DFT results

Task: estimate the HSE06 result for minrecordite (CaZn(CO3)2).
Answer: calculated Eg^dir 7.12 eV

Task: estimate the r²SCAN+rVV10 result for Cs1 Cu3 O2(0001) surface in #164 (alternative slab cut) (remark: may be polar).
Answer: surface formation energy 0.8 J m⁻²

Task: estimate the r²SCAN+rVV10 result for Bi1 S2 Te1 Tl3 in #19.
Answer: calculated E_gap 1.1 eV

Q: What does r²SCAN+rVV10 give for yellow-phase CsSnI3 in Pnma?
A: The density is 4.84 g/cm³, the formation energy with respect to competing phases is -22 meV atom⁻¹ and the cohesive energy (E_coh) is 2.79 eV per atom.

Task: estimate the PBEsol result for Si: silicon with 1 F, 1 Sb and 1 Si added, structure c4d9bf.
Answer: energy relative to the initial configuration 1.28 eV

Task: estimate the two-component LDA result for Gd1 Li3 Sb2 in #164.
Answer: positron bulk lifetime τb 217 ps

Q: What does r²SCAN+rVV10 give for O6 Sb1 Th1 Tl1 in #149?
A: The volume is 14 Å3/atom.

Q: What does PBE give for La1 Ru4 Y1 in #164?
A: The density is 9.47 g/cm³, the formation energy with respect to competing phases is 12 meV atom⁻¹, the cohesive energy (E_coh) is 6.11 eV per atom and the electronic DOS g(EF) is 1.15 per eV per atom.